Calculated properties

Mn3Fe4Co8Ge (Pm-3m)
functional: r²SCAN
net magnetic moment: 2.1 μB per atom